formula  system  functional  remark  average polar displacement of Ti along a [angstrom]  polar displacement parallel to b averaged over titanium sites [angstrom]  average polar displacement of Ti along c [angstrom]
perovskite BaTiO3 with 1 Sr for Ba and 1 Hf for Ti in 8 formula units  one quasi-random cell, stress-free, space group R3m, pseudocubic axes a ≤ b ≤ c  r2SCAN+rVV10  not checked against measurements; includes local shifts around the defects  0.100  0.100  0.100
(001)-stacked superlattice of perovskite-structured BaTiO3 and BaZrO3  2 and 2 cation planes in turn, stress-free, space group Pnc2, pseudocubic axes a ≤ b  r2SCAN+rVV10  not checked against measurements  0.173  0.173  0.000
(001)-stacked superlattice of perovskite-structured SrTiO3 and SrZrO3  3/1 superlattice, fully relaxed, space group Pc, pseudocubic axes with a ≤ b  r2SCAN+rVV10  not checked against measurements; its symmetry isn't settled; omits the quantum motion that keeps real SrTiO3 non-polar  0.083  0.083  0.005
perovskite cell of 8 BaTiO3 units with 1 of its titanium atoms replaced by silicon  stress-free, space group Cm, pseudocubic axes a ≤ b ≤ c  r2SCAN+rVV10  not checked against measurements; functionals give different forms of the perovskite cell; functionals disagree on how polar it is; includes local shifts around the defects  0.065  0.152  0.152
perovskite cell of 8 SrTiO3 units with co-substitution of 4 Sr by Ca and 4 Ti by Hf  one special quasirandom structure, stress-free, space group P1, pseudo-cubic axes ordered a ≤ b ≤ c  DFT-PBEsol  not checked against measurements; the perovskite cell's tilts and polarity may come from its cation order; omits the quantum motion that keeps real SrTiO3 non-polar; includes local shifts around the defects  0.029  0.086  0.038